Q: What does DFT (r2SCAN) give for an O atom (bonded to 2 In and 1 Ga; 3.40 Å from the defect) at interstitial H (charge +1; as a hydroxyl; nearest metals Ga at 2.4 Å, Zn at 2.5 Å, In at 2.7 Å, Ga at 2.8 Å and In at 3.1 Å) in amorphous form of InGaZnO4 (remark: not checked against measurements; a learned potential made the glass; without the cell's charged background, about 0.2 eV higher per unit of positive charge; with the core hole its sign may differ)?
A: The initial-state O 1s core-level shift (CLS) from the mean O binding energy in the defect-free film is -0.21 eV and the O 1s BE shift (initial state only, same atom, defective minus pristine) is 0.16 eV.